Computed values

interstitial H near the interface of SiO2 on the polar faces of 4H-SiC, 2.0 Å into the amorphous SiO2 from interface 2, the C face, (000-1), of 4H-SiC against SiO2, bonded to 1 O at charge +1, bonded to 1 C at charge -1 by TASK (remark: one site in one model; its depth differs with its charge; the same calculation in HSE06 missed its lab check) => E(+1/-1) − E_V in terms of the 4H-SiC valence band edge 0.79 eV